Calculated properties

HISS predicts that N on Si's site near the interface of nitrided SiO2 on Si(001) (4.2 Å into the Si from interface 1) (remark: one site in one model; the same calculation in HSE06 missed its lab check) has an Et − Ev (+1/0), Si of 0.05 eV and an Et − Ev (0/-1), Si of 1.26 eV.
TASK predicts that a V_Si–H complex near the interface of HfO2 on Si(001) (3.1 Å into the Si from interface 1, the upper (001) face of Si against HfO2) (remark: one site in one model; the passivant doesn't stay bonded at the defect; includes a wider rearrangement of the stack; its rebonding leaves an atom further out short of a bond; the defect moves or rebonds away from this site; its depth differs with its charge; the same calculation in HSE06 missed its lab check) has an Et − Ev (+3/+2), Si of 0.48 eV.
TASK gives an N vacancy with added F near the interface of Si3N4 on Si(001) (2.1 Å into the amorphous Si3N4 from interface 1) (remark: one site in one model; one charge is only metastable; includes a wider rearrangement of the stack; the defect moves or rebonds away from this site; the same calculation in HSE06 missed its lab check) an Et − Ev (0/-1), Si of 2.24 eV and an Et − Ev (0/-2), Si of 2.26 eV.
DFT-r2SCAN predicts that H_i near the interfaces of HfO2 with a SiO2 interlayer on Si(110) (1.2 Å into the Si from interface 1, the upper (110) face of Si against SiO2, bonded to 1 O at charge +1, bonded to 1 Si at charge -1) (remark: one site in one model; a metastable level in HSE06; its depth differs with its charge; the same calculation in HSE06 missed its lab check) has an Et − Ev (+1/0), Si of 0.61 eV and an Et − Ev (0/-1), Si of 0.74 eV.
HISS gives an O vacancy near the interface of Al2O3 on Si(001) (2.3 Å into the amorphous Al2O3 from interface 2, the lower (001) face of Si against Al2O3, at a site bonded to 3 Al) (remark: one site in one model; includes a wider rearrangement of the stack; not converged with the cell's size; a lower structure may be missing; the same calculation in HSE06 missed its lab check) an Et − Ev (+2/+1), Si of 1.05 eV.
DFT-HSE06 gives interstitial O near the interface of Si4O5N2 on Si(001) (2.7 Å into the amorphous Si4O5N2 from interface 1, bonded to 1 N + 1 Si at charge 0, bonded to 2 Si at charge -2) (remark: one site in one model; not converged with the cell's size; this method missed its lab check) an Et − Ev (0/-1), Si of 0.43 eV, an Ec − E(0/-1), Si of 0.70 eV, a thermodynamic charge-state transition energy (0/-1) measured from the valence band top of amorphous Si4O5N2 of 2.83 eV, a (0/-1) charge transition level below the CBM of amorphous Si4O5N2 of 3.17 eV, an Et − Ev (-1/-2), Si of 0.59 eV and an Ec − E(-1/-2), Si of 0.53 eV.
DFT-r2SCAN gives interstitial H near the interface of ZrO2/SiO2 on Si(001) (0.7 Å into the amorphous SiO2 from interface 1, the upper (001) face of Si against SiO2, bonded to 2 Si at charge +1, bonded to 1 Zr at charge -1) (remark: one site in one model; a metastable level in HSE06; its rebonding leaves an atom further out short of a bond; its depth differs with its charge; the same calculation in HSE06 missed its lab check) an Et − Ev (+1/0), Si of 0.50 eV.
DFT-r2SCAN predicts that H_i near the interfaces of Hf0.5Zr0.5O2 with a SiO2 interlayer on Si(001) (0.7 Å into the amorphous SiO2 from interface 2, the first interface of SiO2 with Hf0.5Zr0.5O2, bonded to 1 O at charge +1, bonded to 1 Hf + 1 Zr at charge -1) (remark: one site in one model; its depth differs with its charge; the same calculation in HSE06 missed its lab check) has an Et − Ev (+1/-1), Si of 0.21 eV.